Simulation summary

cubic BaPbO3 in Pm-3m, (100) surface; r²SCAN+rVV10; specific surface energy 1.08 J m⁻²
LiSr4B3N6 in Im-3m, (321) surface; r2SCAN (remark: may be polar); specific surface energy 1.14 J m⁻²
zirconium vanadium silicide Zr2V3Si4 in P21/c, (110) facet; r2SCAN; specific surface energy 2.34 J m⁻²
Ta2B (ditantalum boride) in I4/mcm, (112) facet; r2SCAN; specific surface energy 3.40 J m⁻²
Si2BAs in I-42d, (102) facet; r²SCAN+rVV10; specific surface energy 1.84 J m⁻²
K3Bi2I6Br3 in P21/c, (101) surface; r²SCAN+rVV10; specific surface energy 0.20 J m⁻²
Y-Pd compound Y3Pd4 in R-3, (10-10) facet; r2SCAN; specific surface energy 1.23 J m⁻²
Li-Pt compound LiPt7 in Fm-3m, (110) facet; r2SCAN; specific surface energy 1.95 J m⁻²